- triclinic Al2B12CN13 [P1, no. 1], widely separated impurity pair: LDA (remark: doubtful: it includes the strain energy of another functional's geometry) interaction energy of the pair (negative for attraction) -0.541 eV